First-principles data

ωB97X-D3(BJ) predicts that the gas-phase ligand-exchange reaction TaH3I2 + AlH3 → TaH4I + AlH2I has a length of the reacting Ta–I bond in the first reactant of 2.59 Å, a MBO(Ta–I) for the reacting bond in the first reactant of 1.25, a Ta partial charge in the first reactant (Hirshfeld scheme) of 0.38 e, a length of the reacting Al–H bond in the second reactant of 1.59 Å, a Mayer bond order of the reacting Al-H bond in the second reactant of 0.95 and an Al Hirshfeld charge (reactant 2) of 0.49 e.